[r2SCAN+rVV10] clean tetragonal W2N(001) with a β-Mo2N-type structure, HfCl4 adsorbed, A = 1.46 nm² per cell (remark: the slab has a lower form): closest Cl···W contact, Cl of the molecule to W of the surface = 2.51 Å, largest relative Hf–Cl bond length change (elongation) in the adsorbed molecule = 9 %, Bader charge of the adsorbate = -0.80 e
[r2SCAN+rVV10] clean WC(0001) (W-terminated), MoO2Cl2 adsorbed on a full inhibitor layer of aniline (bound by aniline → C6H6N* + ½ H2; 3.4 per nm²), less one molecule per cell,, A = 0.88 nm² per cell (remark: the layer has a lower form): closest Cl···W contact, Cl of the molecule to W of the surface = 2.54 Å, closest O···W contact, O of the molecule to W of the surface = 2.08 Å, Mo height of the precursor above the pristine layer's top heavy atom = -1.3 Å, Bader charge of the adsorbate = -1.61 e